Calculated properties

Within MACE-MPA-0 (machine-learned potential), Cs$_{2}$PbO$_{3}$ [Cmcm, No. 63] is found to have a formation energy of -1.34 eV per atom.
Within PBE, LaAgV2O6 [No. 123] (at 8 GPa) is found to have a volume of 11.0 Å³ per atom.